DFT results

With r²SCAN ΔSCF on r²SCAN+rVV10 geometries, we obtain for a surface Co atom (bonded to H and 9 Co; level with the adsorbate-free surface's top heavy atom; one of 6 alike) beside the adsorbed product of the step SiH2* → SiH* + H* (earlier: SiH4 dissociates at its bond to H, then the fragment gives H to the face) on clean Co(0001) (coverage 1.19 × 10¹⁴ cm⁻²) (remark: its lab check passed, but had no case like this; its calibration, in a metal, may not carry over; the product may have lower forms; about the mean of a spin-split line) a BE(Co 2p3/2) relative to the Fermi edge with single-line experimental calibration of 778.41 eV.
With r²SCAN ΔSCF on r²SCAN+rVV10 geometries, we obtain for a surface Co atom (bonded to 7 Si, and to Ga of the adsorbate; 0.5 Å below the adsorbate-free surface's top heavy atom) beside intact adsorbed GaCl3 on clean Si-Co-Si trilayer-terminated CoSi₂(111) (coverage 0.91 × 10¹⁴ cm⁻²) (remark: its lab check passed, but had no case like this; partly dissociated, with a bond stretched by over 18%; its calibration, in a metal, may not carry over; at best metastable, as a reacted form is lower) a BE(Co 2p3/2) relative to the Fermi edge with single-line experimental calibration of 778.66 eV.